wurtzite GaN with Zn on 16.7% of the cation sites and Ge on 16.7% of the cation sites, stress-free, one quasi-random Ga32Zn8Ge8N48 cell
functional: r²SCAN+rVV10
average Bader charge of N: -1.65 e